Computed values

Compound & Space group & Case & Method & Remark & Result \\
\hline
Ta(NH$_{2}$)(HF)F$_{3}$/ε-TaN(10$\bar{1}$1) (N-terminated surface) & - & - & r2SCAN+rVV10//rev-vdW-DF2 & the same calculation in rev-vdW-DF2 missed its lab check & formation energy w.r.t. Ta(s) + HF(g) + NH$_{3}$(g) + H$_{2}$(g) -8.35 eV \\
the reaction SiH2I2* → SiH2I* + I* on Si-terminated ZrSi2(021) (axes c < a < b) & - & - & RPBE//rev-vdW-DF2 & not checked against measurements & surface reaction energy ΔE, each adsorbate in its own cell -1.76 eV \\
surface step MoF$_{6}$* + Al* → MoF$_{5}$* + AlF* on the (111) face of molybdenum & - & - & RPBE//rev-vdW-DF2 & further bonds break past the saddle & reaction barrier referenced to the separately adsorbed reactants 0.96 eV \\
NiAl & Pm-3m & Mn on Al's site, rich limits set by the pure elements or spontaneous vacancies, ignoring other compounds & PBEsol on r2SCAN geometries & not checked against measurements & dissolution energy of Mn from bulk Mn (Ni-rich) -0.03 eV; dissolution energy of Mn from bulk Mn (Al-rich) 1.09 eV \\
reaction 3 RhF6(g) + 17/2 SiH4(g) → Rh3Si4(s) + 9/2 SiF4(g) + 17 H2(g) & - & - & RPBE//rev-vdW-DF2 & this method missed its lab check, putting depositions too far uphill & electronic energy of reaction -47.72 eV; ΔG$_{rxn}$ (200 °C, each gas at 1 bar) -52.96 eV; ΔG$_{rxn}$ (300 °C, each gas at 1 bar) -53.96 eV; ΔG$_{rxn}$ (400 °C, each gas at 1 bar) -55.00 eV \\
MgO & Fm-3m & (100) surface, 16.8 Å slab, relaxed in the 1×1 cell, cut between atomic planes 2.10 Å apart, with Mg and O outermost on both sides, for the outermost O atom & r2SCAN meta-GGA & - & outward displacement from the ideal bulk position 0.02 Å; lateral displacement relative to the bulk-terminated position 0.00 Å; Bader charge -1.68 e; minimum O-Mg distance 2.098 Å \\
amorphous InGaZnO$_{4}$ (quenching rate = 3 K/ps) with one O atom replaced by F & - & oxygen position formerly bound to one zinc (1.98 Å) and three indium atoms (2.15, 2.17, 2.19 Å) & HISS & a learned potential made the glass; not checked against measurements; one site in one model & (1+/1-) level's depth below the conduction band minimum -0.92 eV \\
Te-doped Pbcn Hf$_{0.5}$Zr$_{0.5}$O$_{2}$ (12.5 cat.% Te) & - & zero stress, one Hf$_{14}$Zr$_{14}$Te$_{4}$O$_{64}$ special quasirandom structure (SQS) & r2SCAN+rVV10 & - & effective coordination number of oxygen 2.9; d$_{mean}$(O), bond length 2.096 Å \\
gaseous RhOCl2 & - & name: dichlorooxorhodium & ωB97M-V without VV10//ωB97X-D3(BJ) & not checked against measurements & static isotropic electronic polarizability α$_{iso}$ 10.4 Å3 \\
Rh & Fm$\bar{3}$m & Ni substituting for Rh at an intrinsic stacking fault (ISF) on (111) & r2SCAN meta-GGA & this method missed its lab check & Δγ per 1% of sites (dilute random solution estimate) -4.7 mJ/m² \\
β-Si$_{3}$N$_{4}$ & - & P$_{\mathrm{Si}}$, N↑ − N↓ equivalent to 1 μB at q = -2 and 0 μB at q = -3 & r2SCAN meta-GGA & it has rearranged away from the named sites; one charge is never the lowest (negative U); such values missed their lab check & emission FWHM at 0 K for hole capture in charge state -3 0.63 eV \\
MoSi$_{2}$ & I4/mmm & site-exchange disorder, LRO parameter 0.50, ordered = 1, random = 0 & DFT (PBEsol) & the lattice partly rebuilt itself on relaxing; a cell changed shape, which a film might not allow & root mean square deviation (RMSD) of atomic positions from the lattice sites 0.50 Å; largest principal strain against the perfect crystal at equal volume (in any cell, uncertain by up to 2 points) 3.7 % \\
amorphous SiCN:H with a hydrogen content of 39 at.% (simulation cell Si$_{36}$N$_{22}$C$_{28}$H$_{54}$) & - & reaction Si-H + CH3OH → Si-OCH3 + H2 of one molecule with one Si-H bond, at one 1.5 Å bond picked as typical, with the attacked Si bonded to 1 H, 1 N and 2 C, and the leaving H to 1 Si, in the product & r2SCAN+rVV10 & the glass is a bond-switching model & Si–O distance (attacked atom to the molecule's O) 1.66 Å \\
rearranged form of amorphous SiO2 with F & - & one impact of a neutral 25 eV Cl atom, incident along the normal, on a line that passes 0.56 Å from F 1.4 Å below the top and 0.92 Å from Si 2.3 Å below the top, slab at 0 K, at the moment of the greatest force on the projectile & r2SCAN molecular dynamics & the slab is thin for this impact; one trajectory, not a mean; a learned potential made the glass & projectile depth coordinate measured from the host's highest atom (positive into the solid) 0.34 Å \\
thermal ALD of Al3Sc on Al/Sc-terminated Al3Sc(111) from Sc(N(CH3)2)3, then Al(CH3)3, then H2 & - & doses: 10 Pa for 2 s then 100 Pa for 10 s then 100 Pa for 10 s, with 5 s purges & a mean-field microkinetic model on rev-vdW-DF2 (worse than guessing on published processes) & this model missed its lab check; growth from the precursor alone may be false; the model has no sink for the precursor's carbon, so any that stays limits growth; saturation is unsure, as dense layers rebuild the surface; no growth of Al3Sc, with solid ScN favoured; that may be false, as this functional puts deposition too far uphill & net areal density of Al atoms added per cycle at 100 °C 0.00 atoms/nm²; net areal density of Sc atoms added per cycle at 100 °C 0.00 atoms/nm² \\
antiparallel-stacked HfSe$_{2}$ bilayer in the AbC AcB configuration & - & ε$_{biaxial}$ = +4%, registry given bottom first, anions in caps & HSE06 on r2SCAN+rVV10 geometries & not checked against measurements & VBM at Γ relative to the vacuum level above -6.430 eV; fraction of the VBM state localized on layer 1 from the bottom 61 %; fraction of the VBM state localized on layer 2 from the bottom 39 %; CBM energy at the M point referenced to the top-surface vacuum level -4.716 eV; fraction of the CBM probability density in layer 1 from the bottom 38 %; fraction of the CBM probability density in layer 2 from the bottom 62 % \\
CH$_{2}$CHCCH* → CHCHCCH* + H* on the Al-terminated θ-CuAl$_{2}$(001) surface & - & - & r2SCAN+rVV10//rev-vdW-DF2 & the same calculation in rev-vdW-DF2 missed its lab check & activation energy from the adsorbed reactant 0.96 eV; apparent activation energy relative to the gas-phase reactant -1.84 eV \\
Ge & - & C$_{\mathrm{i}}$, expt. lattice, q = +1, C2v & HSE06 hybrid DFT & - & minimum C-Ge bond distance at the defect in the 64-site cell with one k-point 1.848 Å \\
Be + Ir system (two neutral atoms in free space) & - & lowest electronic state found, relative to the separated-atom limit & scalar-relativistic LDA & not checked against measurements & interatomic potential energy U(r) at r = 0.45 Å 667.1 eV; interatomic potential energy U(r) at r = 0.5 Å 485.3 eV; interatomic potential energy U(r) at r = 0.6 Å 270.3 eV \\
the aqueous cleavage of the Ge-H bond of Ge(GeH3)(OH)2-H (a cluster model of germanium) by water & - & 3 further explicit waters, in pure water, associative path & ωB97M-V/C-PCM//B3LYP-D4 & this method missed its lab check; ωB97M-V's barriers for Ge and SiGe are far above those from measured etch rates & activation free energy at 25 °C (largest rise from the reactants or any earlier minimum) 144.2 kJ/mol; per-bond log10 TST rate (rate in s⁻¹) in water alone at T = 25 °C -12.5 \\
layered hexagonal (held flat) ZnO with Li on 4.17% of the cation sites and In on 4.17% of the cation sites & - & stress-free, one quasi-random Zn44Li2In2O48 cell & r2SCAN+rVV10 & not checked against measurements & unit-cell parameter a 3.423 Å; lattice constant c 4.454 Å \\
gas-phase reaction NiMe2(cod) → NiMe(cod) + Me & - & cod: 1,5-cyclooctadiene & PBE0-D3(BJ) & - & Ni-C bond length to the leaving ligand in the reactant 1.921 Å; total Wiberg-Mayer bond order to the leaving ligand 0.67; relaxed bond stiffness (inverse compliance) of the bond being cleaved 202 N/m; Q$_{Bader}$(L), L = leaving ligand, reactant geometry -0.30 e; non-ZPE-corrected dissociation energy to fragments in their unrelaxed geometries 243 kJ/mol \\
clean Si(111)-2×2 with adatoms & - & neutral Al atom on Si's site, 1.54 nm² cell & rev-vdW-DF2//r2SCAN+rVV10 & r2SCAN+rVV10 missed its lab check; the reference has a trapped carrier, so it depends on that one's depth & segregation energy from the sixth atomic layer to an adatom's place (negative if favourable) -1.13 eV; segregation energy from the sixth atomic layer to the top atomic layer (a site that bears an adatom) (negative if favourable) -0.70 eV; segregation energy from the sixth atomic layer to the top atomic layer (a threefold site) (negative if favourable) -0.53 eV; total-energy difference E$_{2nd}$ layer − E$_{6th}$ layer -0.45 eV; 6th-to-3rd-layer segregation energy, negative when segregation is favoured -0.31 eV \\
CH3CH(CH3)CH(CH3)CH3 adsorbed on Al-terminated RuAl(100) & - & - & RPBE//rev-vdW-DF2 & the same calculation in rev-vdW-DF2 missed its lab check & adsorption energy E$_{ads}$ (negative = bound) 0.19 eV; E$_{f}$ (vs. CH$_{4}$(g), H$_{2}$(g)) 4.26 eV \\